Calculated properties

Task: estimate the r2SCAN result for NaSi (#15).
Answer: elastic constant (C46) 2.1 GPa

Task: estimate the r2SCAN result for Ni3Fe3Si2 (#47).
Answer: elastic constant (C11) 245 GPa, elastic constant (C12) 148 GPa, elastic constant (C13) 195 GPa, elastic constant (C22) 297 GPa, elastic constant (C23) 152 GPa and elastic constant (C33) 282 GPa

Q: What does r2SCAN+rVV10 give for SrCaMgSbP (Cmc21)?
A: The elastic constant (C11) is 98.9 GPa, the elastic constant (C12) is 32.0 GPa, the elastic constant (C13) is 30.3 GPa, the elastic constant (C22) is 70.4 GPa, the elastic constant (C23) is 24.1 GPa and the elastic constant (C33) is 64.9 GPa.

Q: What does r2SCAN give for AgBa4O (#63)?
A: The elastic constant (C11) is 21.6 GPa, the elastic constant (C12) is 3.5 GPa, the elastic constant (C13) is 11.4 GPa, the elastic constant (C22) is 14.2 GPa, the elastic constant (C23) is 12.9 GPa and the elastic constant (C33) is 31.2 GPa.

Task: estimate the r2SCAN result for ZnRh2Ti (#123).
Answer: elastic constant (C11) 295 GPa, elastic constant (C12) 192 GPa, elastic constant (C13) 138 GPa, elastic constant (C33) 320 GPa, elastic constant (C44) 86.4 GPa and elastic constant (C66) 112 GPa

Task: estimate the r2SCAN+rVV10 result for NbFeTe3 (#11).
Answer: elastic constant (C11) 37.1 GPa, elastic constant (C12) 10.2 GPa, elastic constant (C13) 14.9 GPa, elastic constant (C22) 79.1 GPa, elastic constant (C23) 15.8 GPa and elastic constant (C33) 79.4 GPa

Task: estimate the r2SCAN+rVV10 result for MgSbS2Cl (#12).
Answer: elastic constant (C44) 28.2 GPa, elastic constant (C55) 21.0 GPa, elastic constant (C66) 35.6 GPa, elastic constant (C15) 1.4 GPa, elastic constant (C25) 3.6 GPa and elastic constant (C35) 1.8 GPa

Task: estimate the r2SCAN+rVV10 result for C12H14CuN4O5 (#5).
Answer: elastic constant (C11) 52.6 GPa, elastic constant (C12) 28.7 GPa, elastic constant (C13) 24.3 GPa, elastic constant (C22) 29.4 GPa, elastic constant (C23) 24.1 GPa and elastic constant (C33) 59.9 GPa

Q: What does r2SCAN+rVV10 give for V2Se9 (C2/c)?
A: The elastic constant (C44) is 2.4 GPa, the elastic constant (C55) is 19.0 GPa, the elastic constant (C66) is 7.6 GPa, the elastic constant (C15) is 9.5 GPa, the elastic constant (C25) is 3.4 GPa and the elastic constant (C35) is 10.4 GPa.

Task: estimate the r2SCAN result for ZnMnGa4S8 (P-4).
Answer: elastic constant (C11) 68.5 GPa, elastic constant (C12) 32.4 GPa, elastic constant (C13) 38.8 GPa, elastic constant (C33) 74.9 GPa, elastic constant (C44) 40.3 GPa and elastic constant (C66) 37.1 GPa

Q: What does r2SCAN give for Au4PtLa (#160)?
A: The elastic constant (C11) is 170 GPa, the elastic constant (C12) is 117 GPa, the elastic constant (C13) is 106 GPa, the elastic constant (C33) is 203 GPa, the elastic constant (C44) is 44.8 GPa and the elastic constant (C14) is 13.7 GPa.

Q: What does r2SCAN give for Ga2ZnCa8 (#12)?
A: The elastic constant (C11) is 42.1 GPa, the elastic constant (C12) is 16.9 GPa, the elastic constant (C13) is 12.3 GPa, the elastic constant (C22) is 54.5 GPa, the elastic constant (C23) is 20.4 GPa and the elastic constant (C33) is 45.5 GPa.

Q: What does r2SCAN+rVV10 give for Sr2SiTe2Se2 (#11)?
A: The elastic constant (C44) is 20.0 GPa, the elastic constant (C55) is 24.7 GPa, the elastic constant (C66) is 13.0 GPa, the elastic constant (C15) is -10.2 GPa, the elastic constant (C25) is 1.5 GPa and the elastic constant (C35) is 8.7 GPa.

Q: What does r2SCAN give for AlRh4Ti2Y (#166)?
A: The elastic constant (C11) is 229 GPa, the elastic constant (C12) is 148 GPa, the elastic constant (C13) is 104 GPa, the elastic constant (C33) is 125 GPa, the elastic constant (C44) is 32.2 GPa and the elastic constant (C14) is -28.1 GPa.

Q: What does r2SCAN+rVV10 give for C7H4N2O2Se (#4)?
A: The elastic constant (C44) is 4.7 GPa, the elastic constant (C55) is 3.9 GPa, the elastic constant (C66) is 9.5 GPa, the elastic constant (C15) is 0.5 GPa, the elastic constant (C25) is -0.2 GPa and the elastic constant (C35) is -6.2 GPa.

Task: estimate the r2SCAN result for Cr2Y5C7 (#65).
Answer: elastic constant (C11) 293 GPa, elastic constant (C12) 52.2 GPa, elastic constant (C13) 29.4 GPa, elastic constant (C22) 241 GPa, elastic constant (C23) 90.3 GPa and elastic constant (C33) 226 GPa

Task: estimate the r2SCAN+rVV10 result for C5H11F3N2 (#2).
Answer: elastic constant (C24) 1.2 GPa, elastic constant (C25) -1.8 GPa, elastic constant (C26) 3.4 GPa, elastic constant (C34) 1.5 GPa, elastic constant (C35) -1.3 GPa and elastic constant (C36) 0.4 GPa

Q: What does r2SCAN give for Tb3ONSe2 (#12)?
A: The elastic constant (C44) is 57.1 GPa, the elastic constant (C55) is 29.0 GPa, the elastic constant (C66) is 52.8 GPa, the elastic constant (C15) is 11.2 GPa, the elastic constant (C25) is 8.1 GPa and the elastic constant (C35) is 22.5 GPa.

Q: What does r2SCAN give for ScPdCuSn (F-43m)?
A: The elastic constant (C11) is 137 GPa, the elastic constant (C12) is 118 GPa and the elastic constant (C44) is 66.1 GPa.

Q: What does r2SCAN give for Ga3Co7 (#12)?
A: The elastic constant (C11) is 287 GPa, the elastic constant (C12) is 143 GPa, the elastic constant (C13) is 126 GPa, the elastic constant (C22) is 332 GPa, the elastic constant (C23) is 74.0 GPa and the elastic constant (C33) is 347 GPa.

Q: What does r2SCAN give for YKHP3O10 (#2)?
A: The elastic constant (C45) is 6.3 GPa, the elastic constant (C46) is 6.8 GPa and the elastic constant (C56) is 6.7 GPa.

Q: What does r2SCAN give for MnY3S6 (#36)?
A: The elastic constant (C11) is 129 GPa, the elastic constant (C12) is 39.4 GPa, the elastic constant (C13) is 45.5 GPa, the elastic constant (C22) is 109 GPa, the elastic constant (C23) is 36.4 GPa and the elastic constant (C33) is 132 GPa.

Q: What does r2SCAN give for Sc2Cu2Ge4O13 (#11)?
A: The elastic constant (C11) is 127 GPa, the elastic constant (C12) is 48.9 GPa, the elastic constant (C13) is 77.0 GPa, the elastic constant (C22) is 101 GPa, the elastic constant (C23) is 66.4 GPa and the elastic constant (C33) is 280 GPa.

Task: estimate the r2SCAN+rVV10 result for BaYAuTe3 (Cmcm).
Answer: elastic constant (C44) 8.5 GPa, elastic constant (C55) 21.3 GPa and elastic constant (C66) 25.6 GPa